DFT results

MPB, on r2SCAN with the gap of HSE06 gives orthorhombic Mg2SnSe4 (No. 62) a least pitch of two waveguides at 532 nm of 494 nm.
MPB, on r2SCAN with the gap of HSE06 predicts that monoclinic bismuth orthoborate (No. 14) has a least pitch of two waveguides at 532 nm of 868 nm.